At the r²SCAN on r²SCAN+rVV10 geometries level, intact adsorbed H2O2 on adsorbate-free Ir(111) (coverage 0.98 per nm²) (remark: at best metastable, as a reacted form is lower) shows a work function with the adsorbate of 5.47 eV.
At the optB88-vdW//r²SCAN+rVV10 level, MoCl5 adsorbed on a full inhibitor layer of bis(dimethylamino)dimethylsilane (bound by SiMe2(NMe2)2 + H* → SiC4H12N* + C2H7N; 1.4 per nm²) on Cu$_{2}$O(100) with 5.6 bridging OH/nm² (model of native copper oxide) (1.43 nm² cell) (remark: not checked against measurements) shows a molecular adsorption energy (negative if bound) of -1.80 eV.
At the transition-state theory on rev-vdW-DF2//r²SCAN+rVV10 level, the reaction O-[C3H9Si]* + Ta(NMe2)5 → O-Ta(NMe2)4* + [C3H9Si]NMe2 (Ta(NMe2)5 = pentakis(dimethylamido)tantalum) at a full inhibitor layer of (dimethylamino)trimethylsilane (bound by SiMe3(NMe2) + H* → SiC3H9* + C2H7N; 2.8 per nm²) on amorphous SiO2 with 4.1 OH per nm² (1.45 nm² cell, gas at 10 Pa) (remark: not checked against measurements; from a constrained structure, not a true saddle; one patch of a glass that a learned potential made; the slab has a lower form; with estimated vibrations) shows a log10 of the rate constant of the reaction from the adsorbed state in s⁻¹ (250 °C) of -22.3.
According to transition-state theory on r²SCAN+rVV10, the reaction HfCp(NMe2)3 → C11H22HfN3* + H* (by C-H scission; HfCp(NMe2)3 = (cyclopentadienyl)tris(dimethylamido)hafnium) at a full inhibitor layer of ethanethiol (bound by EtSH → C2H5S* + ½ H2; 6.3 per nm²) on bare Ru(0001) (1.57 nm² cell, gas at 10 Pa) (remark: not checked against measurements; a product has no bond to the surface, and might desorb; an unconfirmed saddle; with estimated vibrations) has a log10 of the reverse rate constant in s⁻¹ (250 °C) of -2.1.
According to r²SCAN+rVV10, an isolated slab with 6 metal-atom layers built from bulk P21/c HfO$_{2}$ in the (010) orientation (at -1.5% biaxial strain, bare) (remark: this method missed its lab check) has a change from the bulk in the spacing between cation layers 1 and 2 (counted from the surface, mean of both faces) of -7.9 %, a change from the bulk in the spacing between cation layers 2 and 3 (counted from the surface, mean of both faces) of 2.0 % and a change from the bulk in the spacing between cation layers 3 and 4 (counted from the surface, mean of both faces) of -0.6 %.
According to r²SCAN-D4/SMD//B3LYP-D4 with no outer waters, the aqueous conversion of [Hf(CH4N2O)(OH)4(H2O)] (octahedral, singlet, ligand bound by 1 carbonyl O) to [Hf(CH4N2O)(OH)4] (trigonal bipyramidal, singlet, ligand bound by 1 carbonyl O) (balanced by liquid water; ligand, in any protonation state: urea) (remark: not checked against measurements) has a standard Gibbs energy change at 25 °C of 10.8 kJ/mol.
At the r²SCAN (VASP) level, As on C's site at the stacking fault (4,1) on (0001) in SiC in P63mc (4H polytype, Zhdanov numbers counted towards the Si face, charge +1) shows a Bader charge of As (on the site nearest the fault plane) of -1.9 e, a shortest As-Si distance (on the site nearest the fault plane) of 2.189 Å, a displacement of As off its site (on the site nearest the fault plane) of 0.01 Å, a Bader charge of As (far from the fault) of -1.9 e, a shortest As-Si distance (far from the fault) of 2.190 Å and a displacement of As off its site (far from the fault) of 0.01 Å.
According to r²SCAN on r²SCAN+rVV10 geometries, a C atom (bonded to H and 2 C; C-C 1.39 Å) of gaseous benzaldehyde (isolated molecule) has a Bader charge of C (ground state) of 0.00 e and a Bader charge of C (with the core hole, counting its charge) of -1.24 e.
At the ωB97M-V/SMD//B3LYP-D4 level, the aqueous cleavage of the Si-O bond of Si(OH)3-OH by acid hydrolysis with H3O⁺ (3 further explicit waters, etchant at 1 mol/L, an alternative to the lowest path found, associative path) (remark: this method missed its lab check; probably too high, as the hydronium must stay beside the bond) shows a Gibbs energy barrier at 25 °C (largest rise from the reactants or any minimum reached first) of 73.6 kJ/mol.
According to rev-vdW-DF2//r²SCAN+rVV10, the reaction MoCl5 → MoCl4* + Cl* at a full inhibitor layer of dichlorodimethylsilane (bound by SiMe2Cl2 → SiC2H6* + 2 Cl*; 2.0 per nm²), less one molecule per cell, on clean tungsten (110) surface (1.48 nm² cell) (remark: not checked against measurements; the inhibitors move aside, over an unknown barrier) has a reaction energy (from the separated reactants to the adsorbed products) of -5.84 eV.
According to r2SCAN, a Pt-on-Sn substitution in tetragonal rutile tin dioxide (neutral) has a distance from Pt to O (the 6 nearest O) of 2.03 Å and a stretching force constant between Pt and O (the 6 nearest O) of 10.9 eV/Å².
According to LDA on r²SCAN+rVV10 geometries, a free-standing (100) slab of polar orthorhombic (Pca21) ZrO$_{2}$ with 5 cation layers (polar axis c, bare) (remark: not checked against measurements) has an energy of the crystal that it was cut from relative to the bulk monoclinic (P21/c) phase of 40.1 meV per cation.
At the r²SCAN+rVV10 level, calcium-doped tetragonal Hf$_{0.5}$Zr$_{0.5}$O$_{2}$ (space group P42/nmc) with Ca on 6.25% of its cation sites and compensating vacancies on 3.12% of its O sites (stress-free, one quasi-random Hf15Zr15Ca2O62 cell) (remark: the tetragonal cell is distorted, and is tetragonal only on average) shows a mean Bader charge of Ca of 1.60 e, a mean Bader charge of Hf of 2.73 e, a mean Bader charge of Zr of 2.69 e and a mean Bader charge of O of -1.36 e.
At the r²SCAN+rVV10 level, one Ag adatom on unsupported graphene with a hexagonal hexavacancy, one whole carbon ring taken out (remark: not checked against measurements; the atom falls into the opening, which then holds it; leaving the opening costs more) shows a barrier to pass through the sheet from where it lands of 0.00 eV.
According to harmonic transition-state theory on RPBE//rev-vdW-DF2, detachment of OH from surface-bound Mo(OH), with both OH and Mo staying adsorbed, on Mo(111) has a log10 of the forward rate constant in s⁻¹ (200 °C) of 6.9, a log10 of the forward rate constant in s⁻¹ (300 °C) of 8.1, a log10 of the forward rate constant in s⁻¹ (400 °C) of 8.9 and a log10 of the backward rate constant in s⁻¹ (300 °C, per site at unit coverages) of 11.2.
At the HSE06 level, a Sn-on-Pb substitution in galena (lead sulfide) (with the pure elements as reservoirs) (remark: not checked against measurements) shows a formation energy with Fermi level in mid gap of 0.44 eV, a most stable charge with Fermi level in mid gap of 0.00 e, a formation energy with Fermi level at valence band top (charge +2) of 0.26 eV and a formation energy with Fermi level at valence band top (charge 0) of 0.44 eV.